Crystal & Case & Method & Remark & Bond dissociation energy at 0 K [eV] \\
\hline
the gas-phase dissociation IrCp(CO)(NCMe) → Ir(CO)(NCMe) + Cp & NCMe: acetonitrile & r2SCAN-D4//ωB97X-D3(BJ) & not checked against measurements & 3.05 \\